| compound | space group | system | theory | remark | result |
|---|---|---|---|---|---|
| Ni6BBi2 | Fm-3m, no. 225 | [110] axis strained uniaxially by +1% | r2SCAN | - | ρ_calc 11.04 g/cc; average nearest-neighbor distance ⟨dNN⟩ 2.141 Å; shortest B–neighbor distance in the first coordination shell 1.972 Å; longest B bond length in the first coordination shell 1.974 Å; average Poisson strain -0.439 % |
| Ba2PtCuSb2 | P-6m2 | - | PBEsol | - | ρ_calc 7.532 g/cc; average nearest-neighbor distance ⟨dNN⟩ 2.921 Å; unit-cell edge length a 4.527 Å; lattice constant c 9.649 Å; average of the 3 shortest interatomic distances from the Cu site 2.614 Å |
| Ti2Fe2RhPdAl2 | P-4m2, no. 115 | - | PBEsol | - | ρ_calc 7.484 g/cc; average nearest-neighbor distance ⟨dNN⟩ 2.560 Å; unit-cell edge length a 4.191 Å; lattice constant c 5.946 Å; average of the 8 shortest interatomic distances from the Pd site 2.576 Å |
| LaSnO2Br | I4mm, no. 107 | - | r2SCAN | - | ρ_calc 5.824 g/cc; average nearest-neighbor distance ⟨dNN⟩ 2.501 Å; unit-cell edge length a 4.032 Å; lattice constant c 12.96 Å; average of the 4 shortest interatomic distances from the Sn site 2.285 Å |
| Ga3AlNSb3 | Pmm2 | - | r2SCAN | - | ρ_calc 5.508 g/cc; average nearest-neighbor distance ⟨dNN⟩ 2.417 Å; unit-cell edge length a 3.940 Å; lattice parameter b 4.156 Å; lattice constant c 11.33 Å; average of the 4 shortest interatomic distances from the Sb site 2.605 Å |
| C10H8Cl2AuI2N2 | P-1, no. 2 | - | r²SCAN+D3(BJ) | - | ρ_calc 3.266 g/cc; average nearest-neighbor distance ⟨dNN⟩ 1.365 Å; unit-cell edge length a 4.074 Å; lattice parameter b 8.431 Å; lattice constant c 10.23 Å; average of the 2 shortest interatomic distances from the Au site 2.090 Å |
| Sc6MoO12 | R-3, no. 148 | - | r2SCAN | - | ρ_calc 4.281 g/cc; average nearest-neighbor distance ⟨dNN⟩ 1.996 Å; unit-cell edge length a 9.253 Å; lattice constant c 8.752 Å; average of the 6 shortest interatomic distances from the Sc site 2.134 Å |
| Mg4ScAg5 | P4/mmm, no. 123 | - | r2SCAN | - | ρ_calc 6.160 g/cc; average nearest-neighbor distance ⟨dNN⟩ 2.868 Å; unit-cell edge length a 3.306 Å; lattice constant c 16.81 Å; average of the 12 shortest interatomic distances from the Sc site 3.067 Å |
| Pd3Fe7 | C2/m | spins alternating (010) planes | r2SCAN | - | ρ_calc 8.959 g/cc; average nearest-neighbor distance ⟨dNN⟩ 2.513 Å |
| MoCu5 | Cmmm, no. 65 | - | r2SCAN | - | ρ_calc 9.298 g/cc; average nearest-neighbor distance ⟨dNN⟩ 2.499 Å; unit-cell edge length a 4.244 Å; lattice parameter b 8.205 Å; lattice constant c 4.243 Å; average of the 12 shortest interatomic distances from the Cu site 2.637 Å |
| YSc2Ge4 | Immm, no. 71 | - | PBEsol | - | ρ_calc 5.737 g/cc; average nearest-neighbor distance ⟨dNN⟩ 2.633 Å; unit-cell edge length a 3.861 Å; lattice parameter b 4.008 Å; lattice constant c 17.56 Å; first-shell ⟨d⟩ at the Ge site 2.529 Å |
| CrMnCu6 | P4/mmm, no. 123 | - | PBEsol | not the ground state | ρ_calc 8.341 g/cc; average nearest-neighbor distance ⟨dNN⟩ 2.571 Å; unit-cell edge length a 3.651 Å; lattice constant c 7.294 Å; average of the 12 shortest interatomic distances from the Cu site 2.580 Å |
| Pt2Cu4Al | R3m, no. 160 | - | PBEsol | - | ρ_calc 12.19 g/cc; average nearest-neighbor distance ⟨dNN⟩ 2.531 Å; unit-cell edge length a 2.702 Å; lattice constant c 43.40 Å; average of the 12 shortest interatomic distances from the Pt site 2.728 Å |
| CuAu-ordered InGaP2 | - | - | r2SCAN | - | ρ_calc 4.475 g/cc; average nearest-neighbor distance ⟨dNN⟩ 2.425 Å; unit-cell edge length a 4.001 Å; lattice constant c 5.713 Å; average of the 4 shortest interatomic distances from the P site 2.460 Å |
| Sr2GeO4 | I4/mmm | - | PBEsol | - | ρ_calc 5.723 g/cc; average nearest-neighbor distance ⟨dNN⟩ 2.069 Å; unit-cell edge length a 3.837 Å; lattice constant c 12.29 Å; average of the 6 shortest interatomic distances from the Ge site 1.913 Å |
| BePb2SnTe4 | P2/m, no. 10 | - | r2SCAN | - | ρ_calc 7.211 g/cc; average nearest-neighbor distance ⟨dNN⟩ 2.948 Å; unit-cell edge length a 7.519 Å; lattice parameter b 4.420 Å; lattice constant c 7.693 Å; ∠(a, c) of the conventional cell 108.6 degrees |
| Ga2AlB2As5 | Cm, no. 8 | Cm ordered phase, 50% dissimilar pairs | r2SCAN | - | ρ_calc 4.953 g/cc; average nearest-neighbor distance ⟨dNN⟩ 2.217 Å; unit-cell edge length a 6.487 Å; lattice parameter b 19.04 Å; lattice constant c 6.487 Å; ∠(a, c) of the conventional cell 109.6 degrees |
| Cs2ZrBr5Cl | I4mm, no. 107 | - | HSE06 | - | ρ_calc 3.865 g/cc; average nearest-neighbor distance ⟨dNN⟩ 2.878 Å; unit-cell edge length a 7.843 Å; lattice constant c 11.06 Å; average of the 12 shortest interatomic distances from the Cs site 3.922 Å |
| Zr4AlN5 | R-3m | - | r2SCAN | - | ρ_calc 6.727 g/cc; average nearest-neighbor distance ⟨dNN⟩ 2.217 Å; unit-cell edge length a 3.174 Å; lattice constant c 39.20 Å; average of the 6 shortest interatomic distances from the Al site 2.140 Å |
| Rb2LiInH6 | Fm-3m, no. 225 | - | PBEsol | - | ρ_calc 3.573 g/cc; average nearest-neighbor distance ⟨dNN⟩ 2.176 Å; unit-cell edge length a 8.219 Å; average of the 4 shortest interatomic distances from the In site 1.973 Å |
| La2Cu6In | P-3m1, no. 164 | - | r2SCAN | - | ρ_calc 7.774 g/cc; average nearest-neighbor distance ⟨dNN⟩ 2.658 Å; unit-cell edge length a 5.738 Å; lattice constant c 5.797 Å; average of the 6 shortest interatomic distances from the In site 2.773 Å |
| PdAl2F5 | P4/mmm | - | r2SCAN | - | ρ_calc 3.007 g/cc; average nearest-neighbor distance ⟨dNN⟩ 2.211 Å; unit-cell edge length a 5.787 Å; lattice constant c 4.210 Å; average of the 10 shortest interatomic distances from the Al site 2.928 Å |
| Sr2LuFeO6 | Fm-3m, no. 225 | -2% biaxial strain parallel to (001) | r2SCAN | not the ground state | ρ_calc 6.764 g/cc; average nearest-neighbor distance ⟨dNN⟩ 2.045 Å; shortest Lu–neighbor distance in the first coordination shell 2.097 Å; longest Lu bond length in the first coordination shell 2.152 Å; perpendicular strain ε⊥ along the (001) normal 1.159 % |
| La4PdO8 | Cmmm, no. 65 | - | r2SCAN | - | ρ_calc 7.051 g/cc; average nearest-neighbor distance ⟨dNN⟩ 2.137 Å; unit-cell edge length a 5.458 Å; lattice parameter b 12.68 Å; lattice constant c 5.376 Å; average of the 6 shortest interatomic distances from the Pd site 1.993 Å |
| Au2CoSn | Fm-3m, no. 225 | - | PBEsol | not the ground state | ρ_calc 14.22 g/cc; average nearest-neighbor distance ⟨dNN⟩ 2.788 Å; unit-cell edge length a 6.438 Å; closest interatomic contact involving gold 2.788 Å |
| AlTeF | P-1, no. 2 | - | rev-vdW-DF2 | - | ρ_calc 4.216 g/cc; average nearest-neighbor distance ⟨dNN⟩ 2.105 Å; unit-cell edge length a 4.044 Å; lattice parameter b 5.535 Å; lattice constant c 6.563 Å; first-shell ⟨d⟩ at the Al site 1.821 Å |
| Hf3Co2Ti2Si5 | Pmm2, no. 25 | - | r2SCAN | - | ρ_calc 7.144 g/cc; average nearest-neighbor distance ⟨dNN⟩ 2.410 Å; unit-cell edge length a 3.889 Å; lattice parameter b 8.090 Å; lattice constant c 6.571 Å; average of the 8 shortest interatomic distances from the Ti site 2.764 Å |
| Ti2FePt | P4/mmm | - | PBEsol | - | ρ_calc 10.46 g/cc; average nearest-neighbor distance ⟨dNN⟩ 2.574 Å; unit-cell edge length a 2.840 Å; lattice constant c 6.823 Å; average of the 14 shortest interatomic distances from the Pt site 2.881 Å |
| Tl3GaAlSb5 | Imm2, no. 44 | - | r2SCAN | - | ρ_calc 6.462 g/cc; average nearest-neighbor distance ⟨dNN⟩ 2.770 Å; unit-cell edge length a 4.564 Å; lattice parameter b 4.565 Å; lattice constant c 32.53 Å; average of the 4 shortest interatomic distances from the Tl site 2.870 Å |
| CdHg3S4 | Amm2 | - | HSE06 | - | ρ_calc 6.733 g/cc; average nearest-neighbor distance ⟨dNN⟩ 2.562 Å |
| CsScSe2 | C2/c, no. 15 | - | r2SCAN | - | ρ_calc 3.546 g/cc; average nearest-neighbor distance ⟨dNN⟩ 2.878 Å; unit-cell edge length a 8.361 Å; lattice parameter b 12.53 Å; lattice constant c 6.662 Å; ∠(a, c) of the conventional cell 115.7 degrees |
| Nb2MoVS8 | Pmm2, no. 25 | - | r²SCAN+D3(BJ) | - | ρ_calc 4.368 g/cc; average nearest-neighbor distance ⟨dNN⟩ 2.410 Å; unit-cell edge length a 3.266 Å; lattice parameter b 12.14 Å; lattice constant c 5.648 Å; average of the 6 shortest interatomic distances from the Mo site 2.417 Å |